Formula  Symmetry  Theory  Softest optical mode frequency at q = 0 (negative if unstable) [1/cm]
AlRe4W  #216  r2SCAN  60.52